With GGA-PBEsol, we obtain for monoclinic Ge₃Ir₄Si (Pm, monoclinic) a heat of formation of -0.43 eV per atom. Calculations on Ni3Cu3Sn2 (Amm2) with vdW-DF-cx yield a heat of formation of -0.06 eV per atom. Calculations on an atomically thin sheet of SSe₃V₂ (on the lattice of W2SSe3) with r²SCAN yield a maximum local spin moment of 1.077 μ_B. With GGA-PBE, we obtain for trigonal AlN₂Ti (P3m1, trigonal) a density of states N(E) averaged over approximately E_F ± 0.4 eV of 0.348 states/eV per atom, a DOS spin polarization near E_F of -0.42 % and a maximum local spin moment of 0.273 μ_B. With rev-vdW-DF2, we obtain for BiMnO3 (P4mm) a volume of 12.2 Å³/atom. With GGA-PBE, we obtain for cubic CO₄Si (F4̄3m, cubic) a lowest ω_opt(Γ) (< 0 if imaginary) of -214.0 cm⁻¹, a direction-averaged optical dielectric constant of 2.326, a n_avg (long-wavelength limit, mean over directions) of 1.525 and a n_e − n_o of 0.000. Calculations on trigonal C₆HfSi₅ (P3m1, trigonal) with r2SCAN+rVV10 yield a volume of 11.2 Å³/atom. With GGA-PBEsol, we obtain for HfZrN2 (C2/m) (C2/m order) a density of states N(E) averaged over approximately E_F ± 0.4 eV of 0.307 states/eV per atom and a ΔE relative to the C2 configuration of -0.171 meV/atom. Calculations on trigonal HgMnSeTe (P3m1, trigonal) with SevenNet-0 (machine-learned potential) (remark: not the ground state) yield an elastic stiffness constant C44 of 7.66 GPa, a Voigt-Reuss-Hill Poisson ratio ν_VRH of 0.407, a polycrystalline P-wave velocity of 2.976 km s⁻¹, a transverse sound velocity v_t of the polycrystalline aggregate of 1.178 km s⁻¹ and an elastic-constant Debye temperature T_D of 125.8 K. With PET-MAD-S 1.6 (machine-learned potential), we obtain for monoclinic AuCoSe₄ (P2₁/c, monoclinic) (-2% biaxial strain in the (001) plane) a total energy per atom referenced to zero strain of 7.445 meV/atom and an average in-plane stress (tensile positive) of -3.094 GPa. With GGA-PBE, we obtain for cubic GeSn₇ (P4̄3m, cubic) (+1.5% biaxial strain in the (110) plane) a ρ of 5.234 g/cm³, a nearest-neighbor distance averaged over all atoms of 2.805 Å, a d_min(Sn–first shell) of 2.753 Å, a maximum first-shell bond length around tin of 2.896 Å and a lattice strain perpendicular to the (110) planes of -0.926 %. Calculations on Ta3NbC4 (I4/mmm) with optB88-vdW yield a density of states N(E) averaged over approximately E_F ± 0.2 eV of 0.320 states/eV per atom.